First-principles data

Crystal; System; Theory; Result
transition state for the protolysis reaction IrF₆ + (CH₃)₂NNH₂ → Ir(CH₃N(CH₃)NH)F₅ + HF in the gas phase; on the S = 1/2 spin surface; ωB97X-D3(BJ); "Ir-F distance (breaking bond) 2.10 Å; Ir-F Mayer bond order (breaking bond) 0.51; H-N distance (breaking bond) 1.15 Å; H-N Mayer bond order (breaking bond) 0.63; Ir-N distance (forming bond) 2.18 Å; Ir-N Mayer bond order (forming bond) 0.49"
prereaction complex for the ligand exchange IrHF₅(g) + SiH₄(g) → IrH₂F₄(g) + SiH₃F(g); S = 3/2; ωB97X-D3(BJ); "Ir-F distance (bond that the reaction breaks) 1.84 Å; Ir-F Mayer bond order (bond that the reaction breaks) 0.93; Si-H distance (bond that the reaction breaks) 1.49 Å; Si-H Mayer bond order (bond that the reaction breaks) 0.94; Ir-H distance (bond that the reaction forms) 3.65 Å; Ir-H Mayer bond order (bond that the reaction forms) 0.00"